When a Zn substitutional on Si (Zn(Si)) in zinc blende GeSi (#216) (ordered model, charge -2) is calculated with r²SCAN, the Zn–Ge interatomic distance (4 closest Ge neighbours) is 2.38 Å and the force constant k of the Zn–Ge stretch (4 nearest Ge atoms) is 6.2 eV/Å².